{"formula": "YNbSn(100)", "sg": "P4/nmm", "case": "slab thickness = 6.2 Å", "xc": "PBEsol", "surface energy per unit area [J m-2]": 1.63}
{"formula": "Mg5In(100)", "sg": "Amm2", "case": "slab thickness = 9.7 Å", "xc": "PBEsol", "surface energy per unit area [J m-2]": 0.76}
{"formula": "Ta3Ru2Al", "sg": "P4/mmm", "case": "(110) surface, 4.2 Å film", "xc": "HSE12s+SOC", "remark": "doubtful: it includes the strain energy of another functional's geometry", "surface energy per unit area [J m-2]": 2.48}
{"formula": "BaPt4B4(001)", "sg": "I4/m", "case": "slab thickness = 3.5 Å", "xc": "HISS", "remark": "doubtful: it includes the strain energy of another functional's geometry", "surface energy per unit area [J m-2]": 1.11}
{"formula": "Ti3WAl2C2(11-20)", "sg": "P3m1", "case": "slab thickness = 7.5 Å", "xc": "r²SCAN", "surface energy per unit area [J m-2]": 2.68}
{"formula": "BaAgBiTe3(010)", "sg": "P21/m", "case": "slab thickness = 4.5 Å", "xc": "HSE06", "surface energy per unit area [J m-2]": 0.30}
{"formula": "CaSn2", "sg": "R-3m", "case": "(11-20) surface, 6.6 Å film", "xc": "SevenNet-0 (machine-learned potential)", "surface energy per unit area [J m-2]": 0.49}
{"formula": "ZrPdSn(010)", "sg": "Pnma", "case": "slab thickness = 9.0 Å", "xc": "PBEsol", "surface energy per unit area [J m-2]": 1.62}
{"formula": "K2SCl4Br2(101)", "sg": "I4/m", "case": "slab thickness = 17.0 Å", "xc": "HSE06", "surface energy per unit area [J m-2]": 0.06}
{"formula": "NaLi2LaP2(11-20)", "sg": "P-3m1", "case": "slab thickness = 10.7 Å", "xc": "MS1", "remark": "doubtful: it includes the strain energy of another functional's geometry", "surface energy per unit area [J m-2]": 0.89}
{"formula": "Pb3S2Se(001)", "sg": "Immm", "case": "slab thickness = 12.7 Å", "xc": "r²SCAN", "surface energy per unit area [J m-2]": 0.34}
{"formula": "RbTlI2(11-20)", "sg": "R3m", "case": "slab thickness = 14.7 Å", "xc": "HSE06", "surface energy per unit area [J m-2]": 0.12}